Computed values

Ta2WMo2S10 (Cm) | rVV10 | average DOS within approximately ±0.4 eV of the Fermi level 0.373 states/eV per atom
Ba<sub>2</sub>Cu<sub>2</sub>O<sub>3</sub>, thin film exposing the (100) face, about 13 Å thick (on the ordered crystal's own axes), with Sr for the outermost Ba | HISS | calculated E<sub>gap</sub> 3.72 eV
BaCu3O4 (Pm-3n) | MACE-MPA-0 (machine-learned potential) | formation energy per atom -1.03 eV per atom
trigonal BaGeIn (P3m1) | GGA-PBEsol | average DOS within approximately ±0.4 eV of the Fermi level 0.463 states/eV per atom
Heusler MnCo2Si (Fm-3m) | PBEsol+DMFT | max. long-lived d moment (PM state) 3.273 μ_B | largest unscreened (instantaneous) d-shell local moment 3.478 μ_B
La4YAu5 (P4/mmm), (110) surface, 7.8 Å film | HSE | work function 2.95 eV
AlB2-type B<sub>2</sub>Ta, gold atom occupying a tantalum lattice site, 1 in 24 | GGA-PBEsol | substitution energy 5.26 eV
tetragonal AuNbZr<sub>2</sub> (110) surface (P4/mmm), 4.8 Å film | GGA-PBEsol | work function 4.04 eV
trigonal AsClSe (P3m1), free-standing 2D crystal, 2 layers | mTASK | average electron effective mass 0.29 mₑ
CoPt2Al (I4/mmm), Ge substituting for Al, 1 in 8 | GGA-PBEsol | a-axis lattice constant 3.872 Å | lattice parameter c 7.223 Å | average nearest-neighbor distance at the 12-coordinate dopant site 2.689 Å | ΔV/V (per-atom volumes) 0.259 %
tetragonal Ba<sub>5</sub>Sr<sub>4</sub> (100) surface (I4/mmm), 14.3 Å film | HSE | average DOS within approximately ±0.2 eV of the Fermi level 1.151 states/eV per atom
zircon-type CrLuO<sub>4</sub> (110) surface, 7.4 Å film | r²SCAN | calculated E<sub>gap</sub> 0.00 eV